| formula | symmetry | case | functional | remark | result |
|---|---|---|---|---|---|
| BaInBi4 | F-43m, #216 | point defect Sb_Bi, 25% Sb | r2SCAN | doubtful: the cells may differ in a second way, such as a distortion that only some of them made, so their differences needn't come from the stated change | reflectance at 589 nm 60.34 %; refractive index at 589 nm 2.514; extinction coefficient at 589 nm 3.606; refractive index at 193 nm 0.652; extinction coefficient at 193 nm 1.818 |
| Ba2CuSi2O7 | C2/c, #15 | point defect Va_Ba×, 24-atom cell, from the pure elements | PET-OMat-S (machine-learned potential) | - | formation energy 8.3 eV |
| TaMoCo5Pt | Amm2, #38 | - | r2SCAN | - | density of states within about 0.4 eV of the Fermi level 0.653 states/eV per atom; spin polarisation near the Fermi level -7.31 %; largest spin moment on one atom 1.065 μB |
| (0001) C40 NbSi2 surface | - | 8.8 Å film | r2SCAN | - | density of states within about 0.2 eV of the Fermi level 0.722 states/eV per atom |
| (001) Pb2STe surface | C2/m, #12 | 21.5 Å film | LDA | - | electron affinity 3.9 eV |
| Ca2Rh6B | Fm-3m, #225 | point defect Rh_Ca×, 36-atom cell | PBEsol | - | density of states within about 0.4 eV of the Fermi level 0.858 states/eV per atom |
| Fr2NaAsBr6 | Fm-3m | (110) surface, 15.6 Å film | GAM | - | electron affinity 3.4 eV |
| Ga6As5Sb | Pmm2, #25 | point defect Ga_i×, 24-atom cell | r2SCAN | - | largest shift of a host atom 0.190 Å |
| (100) CaIrCoSi2 surface | I-4m2, #119 | 7.9 Å film | r2SCAN | - | work function 4.2 eV |
| Sc2PTe2 | R-3m, #166 | sheet, 1 layer | HSE06+D3(BJ) | doubtful: it includes the strain energy of another functional's geometry | formation energy -1.2 eV/atom |
| TiCo2Al2 | R3m, #160 | - | PBEsol | - | net magnetic moment 0.2 μB/atom |
| TaSe2H | Cm | - | optB88-vdW | - | volume 17 Å³/atom |